r2SCAN on r2SCAN+rVV10 geometries predicts that an O atom (bonded to C and Ti, and to Ir of the surface; one of 3 alike) of intact adsorbed Ti(OiPr)4 on bare Ir(111) (coverage 0.63 per nm²) has a Bader charge of O (ground state) of -1.11 e, a Bader charge of O (with the core hole, counting its charge) of -0.72 e and an adsorbate's gain of Bader electrons with the core hole (which overstates the charge transfer) of 0.59.